First-principles data

Crystal; System; Method; Remark; Result
antipolar o-ZrO2 (Pbca) with 3.12% of cation sites occupied by Ca and 3.12% by W; zero pressure, one Zr30CaWO64 SQS; r2SCAN+rVV10; not checked against measurements; theoretical Eg (counting any defect levels) 3.0 eV
hydroxylated (111) surface of bixbyite-type Y2O3 with a bridging OH coverage of 3.1 nm⁻²; "C atom (in C5HF6O2; bonded to H and 2 C) of reacted hexafluoroacetylacetone (enol) (split into C5HF6O2 (on Y) and H (on O)), areal coverage of 0.52 per square nanometer"; HSE06 ΔSCF on r2SCAN+rVV10 geometries; "its lab check passed, but had no case like this; other products may be lower; less sure, as electrons probably drifted into a level that the hole pulls down"; C 1s BE (vs. E_vac of the adsorbate-free surface, one-point calibration to experiment) 289.37 eV
acid dissociation equilibrium [Cr(NH2OH)(H2O)5]³⁺ ⇌ [Cr(NH2OH)(OH)(H2O)4]²⁺ + H⁺ in water; ligand, in any protonation state: hydroxylamine; PBE0-D3(BJ)/SMD//B3LYP-D4 with 12 explicit outer waters; "the same calculation in ωB97M-V/SMD missed its lab check; the method's mean absolute error on like measurements is 2.2 log units"; negative base-10 logarithm of the acid dissociation constant at 25 °C 0.1
F-terminated bixbyite In2O3(111) (3.4 F nm⁻²); "top In atom (originally bonded to 3 O and 3 F) carrying 3 dmae (the surface has 3 F fewer; dmae = 2-dimethylaminoethoxide), periodic surface cell, 1.78 nm² in area"; r2SCAN+rVV10; "a state may be metastable; crowded by its periodic images"; "atomic charge of In from Bader analysis 1.96 e; overall QTAIM (Bader) charge of the ligands -1.87 e; outward displacement of the In atom 0.06 Å; bond length from the In atom to its nearest bonded surface atom 2.10 Å; number of bonds still linking the In atom to the surface 3"
polar orthorhombic ZrO2 (space group Pca2_1) with 6.25% of the cations replaced by Zn and 6.25% by Mo; zero pressure, one Zr28Zn2Mo2O64 SQS; r2SCAN+rVV10; -; "ECN(Zn) 5.5; average bond distance of Zn to its bonded neighbors 2.120 Å; ECN(Zr) 6.6; average bond distance of Zr to its bonded neighbors 2.138 Å; ECN(Mo) 6.0; average bond distance of Mo to its bonded neighbors 1.952 Å"
N on O's site near the interface of Al2O3 on Al0.25Ga0.75N(0001); 1.0 Å into the amorphous Al2O3 from interface 1, the Ga face, (0001), of Al0.25Ga0.75N against Al2O3, at a site bonded to 2 Al + 1 Ga; HISS; "one site in one model; includes a wider rearrangement of the stack; not converged with the cell's size; the same calculation in HSE06 missed its lab check"; disproportionation energy U_eff for 2 D^q → D^(q+1) + D^(q−1), q = +1 -0.82 eV
SiH2 adsorbed on Ru/Si-terminated CsCl-type RuSi(110) precovered with 8.2 Si per nm²; 0.97 nm² cell; rev-vdW-DF2; -; "shortest Si–Ru bond length between adsorbate and surface 2.46 Å; intramolecular Si–H bond length of the adsorbed species 1.50 Å"
N2 adsorbed on Rh(111) already carrying 3.0 CH2CHCH2 adsorbates per square nanometre; slab area 1.01 × 10⁻¹⁴ cm² per cell; optB88-vdW//rev-vdW-DF2; the same calculation in rev-vdW-DF2 missed its lab check on clean surfaces; "E_ads (negative if bound) -0.59 eV; ΔΔE_ads vs. clean surface (positive = weaker binding) 0.04 eV"